Calculated properties

CsCl-type BeRh / DFT-PBEsol / ξ$_{clean}$: 3753 nm / λ⟨ω²⟩: 314 meV² / London penetration depth λ$_{L}$ in the clean limit: 26 nm / logarithmic average phonon frequency ω$_{log}$: 22.7 meV
Zn$_{2}$Sc (P6$_{3}$/mmc, no. 194) / DFT-PBEsol / ξ$_{clean}$: 178 nm / λ⟨ω²⟩: 171 meV² / spread of SC gap Δ(k) over the FS: 49 % / London penetration depth λ$_{L}$ in the clean limit: 73 nm / logarithmic average phonon frequency ω$_{log}$: 16.8 meV
Th$_{2}$La (R$\bar{3}$m, no. 166) / DFT-PBEsol / ξ$_{clean}$: 124 nm / λ⟨ω²⟩: 58 meV² / spread of SC gap Δ(k) over the FS: 43 % / London penetration depth λ$_{L}$ in the clean limit: 55 nm / logarithmic average phonon frequency ω$_{log}$: 7.8 meV
ScPd (Pm-3m) / DFT-PBEsol / ξ$_{clean}$: 4417 nm / λ⟨ω²⟩: 84 meV² / London penetration depth λ$_{L}$ in the clean limit: 35 nm / logarithmic average phonon frequency ω$_{log}$: 11.1 meV
TaNb2MoCo2 (Fmm2) / DFT-PBEsol / ξ$_{clean}$: 152 nm / λ⟨ω²⟩: 216 meV² / spread of SC gap Δ(k) over the FS: 33 % / London penetration depth λ$_{L}$ in the clean limit: 77 nm / logarithmic average phonon frequency ω$_{log}$: 17.7 meV
rocksalt tin antimonide (Fm$\bar{3}$m, no. 225) / DFT-PBEsol / ξ$_{clean}$: 738 nm / λ⟨ω²⟩: 79 meV² / spread of SC gap Δ(k) over the FS: 35 % / London penetration depth λ$_{L}$ in the clean limit: 28 nm / logarithmic average phonon frequency ω$_{log}$: 10.2 meV
Rh$_{4}$MgY (F$\bar{4}$3m, no. 216) / DFT-PBEsol / ξ$_{clean}$: 285 nm / λ⟨ω²⟩: 136 meV² / spread of SC gap Δ(k) over the FS: 28 % / London penetration depth λ$_{L}$ in the clean limit: 55 nm / logarithmic average phonon frequency ω$_{log}$: 14.0 meV
LaPt$_{2}$B$_{2}$C (lanthanum platinum borocarbide) (I4/mmm, no. 139) / DFT-PBEsol / ξ$_{clean}$: 86 nm / λ⟨ω²⟩: 952 meV² / spread of SC gap Δ(k) over the FS: 97 % / London penetration depth λ$_{L}$ in the clean limit: 52 nm / logarithmic average phonon frequency ω$_{log}$: 22.0 meV
Bi$_{2}$CoHf$_{6}$ (P$\bar{6}$2m, no. 189) / DFT-PBEsol / ξ$_{clean}$: 874 nm / λ⟨ω²⟩: 83 meV² / London penetration depth λ$_{L}$ in the clean limit: 73 nm / logarithmic average phonon frequency ω$_{log}$: 10.5 meV
PdRaAs$_{2}$ (Cmcm, no. 63) / DFT-PBEsol / ξ$_{clean}$: 1074 nm / λ⟨ω²⟩: 85 meV² / London penetration depth λ$_{L}$ in the clean limit: 68 nm / logarithmic average phonon frequency ω$_{log}$: 10.8 meV